First-principles data

* clean (110) surface of tantalum, B atom (in BCl2; bonded to 2 Cl, and to 3 Ta of the surface) of the adsorbed product of the step BCl3 → BCl2* + Cl*, surface coverage 0.81 nm⁻²: r²SCAN+rVV10 (remark: the product may have lower forms) shortest B–Cl bond length 1.78 Å, longest B-Cl bond distance 2.01 Å, shortest adsorbate–surface B–Ta distance 2.22 Å, max. B-Ta bond length (adsorbate-substrate) 2.55 Å, vertical position with respect to the top non-H surface atom prior to adsorption 1.8 Å